Simulation summary

At the HSE06 level, SmAgAuGa2 (space group P4/nmm, No. 129) shows a net magnetic moment μ of 1.2 Bohr magnetons per atom.

At the GGA-PBEsol level, MnCo2Zn3 (space group Cmmm, No. 65) (-0.5% (001) biaxial strain) shows a net magnetic moment μ of 0.9 Bohr magnetons per atom.

According to r²SCAN, Fe3CoPd2Ni6 (space group P4mm) (+1.5% biaxial strain in the (110) plane, other dimensions held) has a net magnetic moment μ of 1.4 Bohr magnetons per atom.

At the HSE06 level, Mn2AlB2 MAB phase (-1.2% (001) biaxial strain) (remark: doubtful: the run may have ended in a false, metastable or unconverged electronic or spin state) shows a net magnetic moment μ of 0.2 Bohr magnetons per atom.

According to optB88-vdW+U+SOC, LaFeO3 (space group Imma, No. 74) has a net magnetic moment μ of 1.0 Bohr magnetons per atom. As measured, LaFeO3 (orthorhombic perovskite, Pnma) has a saturation moment per atom of 0.0088 μB (single crystal, in a saturating field, weak ferromagnetic moment of canted antiferromagnet, bulk).

According to HSE06, Nb2MoReS8 (space group P3m1, No. 156) has a net magnetic moment μ of 0.2 Bohr magnetons per atom.

At the HSE06 level, NaGdRuH6 (space group F-43m, No. 216) shows a net magnetic moment μ of 0.8 Bohr magnetons per atom.

At the BEEF-vdW level, MgMnRu2 (space group R-3m, No. 166) (+1.5% (0001) biaxial strain) shows a net magnetic moment μ of 0.0 Bohr magnetons per atom.

At the r²SCAN level, WRhCoCu (space group F-43m) shows a net magnetic moment μ of 0.3 Bohr magnetons per atom.

According to optB88-vdW, BiNiO3 (space group R3m, No. 160) has a net magnetic moment μ of 0.1 Bohr magnetons per atom.

According to GGA-PBEsol, PbCoS2 (space group P4/nmm, No. 129) (AFM, alternating (100) planes) (remark: doubtful) has a net magnetic moment μ of 0.0 Bohr magnetons per atom.

According to LDA, RbCrTeO6 (space group P312, No. 149) (pressure: 10 GPa) has a net magnetic moment μ of 0.1 Bohr magnetons per atom.

At the r²SCAN+rVV10 level, VSn3S2Se6 (space group P3m1) shows a net magnetic moment μ of 0.1 Bohr magnetons per atom.

At the r²SCAN level, D019 WCo3 (space group P63/mmc, No. 194) (FM) shows a net magnetic moment μ of 0.3 Bohr magnetons per atom.

According to GGA-PBEsol, Fe8Rh3Mn2Ni3 (space group Amm2, No. 38) (remark: doubtful) has a net magnetic moment μ of 0.9 Bohr magnetons per atom.

According to GGA-PBEsol, CaReF6 (space group R-3m, No. 166) has a net magnetic moment μ of 0.4 Bohr magnetons per atom.

According to GGA-PBEsol, HfFeHg4 (space group F-43m, No. 216) has a net magnetic moment μ of 0.3 Bohr magnetons per atom.

According to r²SCAN, Mn2Co21B6 (space group Fm-3m, No. 225) (+0.75% (001) biaxial strain) has a net magnetic moment μ of 1.3 Bohr magnetons per atom.

According to GGA-PBEsol, KPuCO5 (space group P63/mmc, No. 194) has a net magnetic moment μ of 0.4 Bohr magnetons per atom.

At the r²SCAN level, CdCrRh4Ga2 (space group P4/mmm, No. 123) shows a net magnetic moment μ of 0.0 Bohr magnetons per atom.

According to r²SCAN, MnAu2 (space group C2/m, No. 12) has a net magnetic moment μ of 0.0 Bohr magnetons per atom. In the lab, MnAu2 (tetragonal, I4/mmm) shows a saturation moment per atom of 1.13 μB (in a saturating field, field-induced ferromagnetic state, fields up to 300 kOe, pulsed-field magnetization).

At the GGA-PBEsol level, CrMnPt4Al2 (space group P4mm, No. 99) shows a net magnetic moment μ of 0.0 Bohr magnetons per atom.

At the r²SCAN level, Pt3Ni (space group P4/mmm, No. 123) (+1.6% axial strain in the [001] direction) shows a net magnetic moment μ of 0.5 Bohr magnetons per atom.

According to r²SCAN, Mn2FeCoNi2 (space group P3m1, No. 156) (shear strain of +1.5% between the [11-20] and [1-100] directions) has a net magnetic moment μ of 2.3 Bohr magnetons per atom.

According to r²SCAN, TiBi2FeO6 (space group R-3, No. 148) (+3% (0001) biaxial strain, out-of-plane dimension fixed) has a net magnetic moment μ of 0.4 Bohr magnetons per atom.

According to TASK, CrCo7 (space group P4/mmm, No. 123) (+3% (001) biaxial strain, out-of-plane dimension fixed) has a net magnetic moment μ of 2.0 Bohr magnetons per atom.

At the GGA-PBEsol level, CrCoGe (space group P63/mmc, No. 194) shows a net magnetic moment μ of 0.7 Bohr magnetons per atom.

At the HSE06 level, CoNi5 (space group Amm2, No. 38) shows a net magnetic moment μ of 1.0 Bohr magnetons per atom.

At the MS1 level, Ru2Ir9Co (space group P4/mmm, No. 123) (-1.2% (001) biaxial strain) (remark: doubtful) shows a net magnetic moment μ of 0.1 Bohr magnetons per atom.

According to r²SCAN, MgCuZn2O4 (space group I-42m) has a net magnetic moment μ of 0.1 Bohr magnetons per atom.

At the vdW-DF2 level, Cs2LiCrH6 (space group P-3m1) (spins ferromagnetic) shows a net magnetic moment μ of 0.3 Bohr magnetons per atom.

At the MS-B86bl level, Ru5Rh3 (space group Im-3m, No. 229) (cell parameters taken from Ru5Co3) (remark: doubtful) shows a net magnetic moment μ of 0.6 Bohr magnetons per atom.